Se impurity at the Σ5 (310)[001] symmetric tilt grain boundary in face-centered cubic Cu, solute replacing Cu at 2.7 Å from the GB plane, coverage of 1 atom per 0.81 nm² | r2SCAN meta-GGA (remark: this method missed its lab check) | segregation energy relative to a substitutional site in bulk Cu (negative = favorable segregation): -0.23 eV